Simulation summary

## MgRuCo2C in P4/mmm
optPBE-vdW results
magnetization M: 0.1 μB/atom

## rock-salt CdTe, -1.5% equibiaxial strain in (110)
r2SCAN results
near-Fermi-level density of states (DOS, window half-width ≈ 0.2 eV): 0.400 states/eV per atom
mean magnitude of the group velocity on the Fermi surface: 5.136 10⁵ m/s
strain-induced change in total energy: 3.836 meV per atom
average in-plane stress (σxx + σyy)/2 (tensile > 0): -1.375 GPa

## trigonal TiV₃S₂Se₄Te₂ in P3m1
rev-vdW-DF2 results
magnetization M: 0.2 μB/atom

## monoclinic AuPt₅ in C2/m, external pressure of 16 GPa
MACE-MPA-0 (machine-learned potential) results
GH: 68.71 GPa
aggregate Young's modulus Y (VRH): 191.8 GPa
Voigt-Reuss-Hill Poisson ratio ν_VRH: 0.396
longitudinal wave speed cL in a polycrystal: 4.303 km/s
shear sound speed (polycrystalline): 1.788 km/s
Debye temperature (elastic): 243.7 K

## cubic MnPd₂Zn in Fm3̄m
r2SCAN results
near-Fermi-level density of states (DOS, window half-width ≈ 0.2 eV): 0.494 states/eV per atom
mean magnitude of the group velocity on the Fermi surface: 6.069 10⁵ m/s
spin polarization near EF: -32.53 %
largest atomic spin magnetic moment: 4.041 μ_B

## orthorhombic In₅P₂Sb₃ in Immm, [100]–[001] shear strain: +2.25%
r2SCAN results
near-Fermi-level density of states (DOS, window half-width ≈ 0.2 eV): 0.503 states/eV per atom
strain-induced change in total energy: 1.154 meV per atom
shear stress: 0.675 GPa

## TeSe2 in Pa-3
rev-vdW-DF2 results
near-Fermi-level density of states (DOS, window half-width ≈ 0.4 eV): 0.439 states/eV per atom
relative energy E_rel (reference: P41212 structure): 39.45 meV per atom

## Bi3Se4 in R-3m, -3% biaxial strain in the (0001) plane
rev-vdW-DF2 results
near-Fermi-level density of states (DOS, window half-width ≈ 0.2 eV): 0.496 states/eV per atom
average in-plane stress (σxx + σyy)/2 (tensile > 0): -1.395 GPa

## In2Cu in P-3m1
PET-MAD-S 1.6 (machine-learned potential) results
atomic volume: 21 Å³/atom

## monoclinic Mg₃Al₂SiO₈ in Cm
HSE06+BSE results
refractive index at λ = 589 nm from the Bethe–Salpeter equation: 1.785

## chalcopyrite AgInSe₂ in I4̄2d, uniaxial [001] strain of +0.8%
rSCAN results
strain-induced change in total energy: 0.154 meV per atom
uniaxial stress (tension positive): 0.197 GPa

## orthorhombic MoPO₄ in Cmcm, external pressure of 15 GPa
r²SCAN0 results
remark: not the ground state
calculated Eg: 3.9 eV

## ilmenite-type ZnGeO₃
MACE-MPA-0 (machine-learned potential) results
enthalpy of formation: -1.7 eV atom⁻¹

## ScMnRh2 in P4/mmm
PBEsol results
Ku: -0.771 MJ/m³
element-resolved orbital moment for the most magnetic element: 0.020 μ_B
Voigt-Reuss-Hill Poisson ratio ν_VRH: 0.303
longitudinal wave speed cL in a polycrystal: 5.687 km/s
shear sound speed (polycrystalline): 3.021 km/s
Debye temperature (elastic): 410.2 K

## W4S3Se5 in Pm, +1.6% biaxial strain in the (001) plane
PET-MAD-S 1.6+D3(BJ) (machine-learned potential) results
strain-induced change in total energy: 8.211 meV per atom
average in-plane stress (σxx + σyy)/2 (tensile > 0): 4.091 GPa

## orthorhombic Mn₂Fe₅Pd in Imm2
HISS results
remark: not the ground state; doubtful: the run may have ended in a false, metastable or unconverged electronic or spin state
magnetization M: 2.1 μB/atom